According to r2SCAN, rhombohedral Na2TaWO6 (R-3, No. 148) has an atomic volume of 11.7 Å³ per atom. According to r2SCAN, tetragonal AuCl (P4_2/ncm, No. 138) has a modulus of rigidity (G) of 5 GPa and a Young's modulus E of 13 GPa. According to r2SCAN, tetragonal Mn3FeCo4 (P4/mmm, No. 123) has an E_f of -0.16 eV atom⁻¹. According to r2SCAN, orthorhombic Ta3GaC (Cmcm, No. 63) has a modulus of rigidity (G) of 105 GPa and a Young's modulus E of 274 GPa.